Formula & Symmetry & Theory & Result & lab value \\
\hline
antimony(III) oxide & #19 & r²SCAN & heat of formation -1.37 eV atom⁻¹ & Sb2O3 (β, cubic, Fd-3m): formation enthalpy -721 kJ/mol, or -1.49 eV/atom \\
LaY$_{2}$Ag$_{2}$Al$_{7}$ & #166 & r²SCAN & Ag–Al nearest-neighbor distance 2.72 Å; Al–Al nearest-neighbor distance 2.73 Å; Y–Al nearest-neighbor distance 3.19 Å; La–Ag nearest-neighbor distance 3.23 Å & - \\